Computed values

Within DFT (r2SCAN), La2Pd4SnSi3 [P-4m2] is found to have a perceptual lightness L* of 77, a color coordinate a* of -4, a b* of 10 and a metric chroma C*ab of 10.
Nb5ZnSb2 [I4/mcm] was studied in DFT (r2SCAN), where its perceptual lightness L* equals 79, its color coordinate a* equals 1, its b* equals 3 and its metric chroma C*ab equals 3.
Within DFT (r2SCAN), Y3ZnIn2 [P4/mmm] is found to have a perceptual lightness L* of 81, a color coordinate a* of 1, a b* of -2 and a metric chroma C*ab of 2.
Within r2SCAN+rVV10, TaS3 [C2/m] is found to have a perceptual lightness L* of 62, a color coordinate a* of -1, a b* of -5 and a metric chroma C*ab of 5.